{"compound": "ordered CdS0.5Se0.5", "space_group": "R3m", "system": "(11-20) surface plane, 8.4-Å-thick slab", "method": "GGA-PBEsol", "conduction band minimum below the vacuum level [eV]": 4.34}
{"compound": "rock-salt CaS", "space_group": "Fm-3m", "system": "(001) surface, 5.6 Å film", "method": "GGA-PBEsol", "conduction band minimum below the vacuum level [eV]": 2.37}